DFT results

formula, space group, case, method, result
Ba2GeO4, "Ama2, no. 40", constrained to the Sr2GeO4 lattice, vdW-DF-cx, computed minimum direct energy gap 3.809 eV
ordered ZnS0.6Te0.4, "C2, no. 5", +3% axial strain in the [010] direction, DFT-LDA, strain energy per atom 3.507 meV per atom; uniaxial tensile stress (negative in compression) 1.776 GPa
CsKCl2, R-3m, on the lattice of CsAgCl2, HSE06 hybrid DFT, mean nearest-neighbor separation 2.884 Å; average distance from the K site to its 2 nearest neighbors 2.728 Å
BaHBrCl, "Pm, no. 6", P = 2 GPa, r2SCAN+SOC, volume per atom 25.6 A^3/atom
IrPtGe, "F-43m, no. 216", -, PBEsol+SOC, density of states within about 0.2 eV of the Fermi energy 0.346 states/eV per atom
AgCuGa2O4, "P-6m2, no. 187", (0001)-plane biaxial strain: -1.2%, r2SCAN meta-GGA, frequency of the lowest Γ-point optical mode (negative values denote imaginary frequencies) 44.28 1/cm
Rb2HOCl, P21/m, -, r2SCAN+D3(BJ)-ATM, computed band gap Eg 4.28 eV
Hg3ZnS3Se, "P3m1, no. 156", -, DFT (PBEsol), frequency of the lowest Γ-point optical mode (negative values denote imaginary frequencies) 17.61 1/cm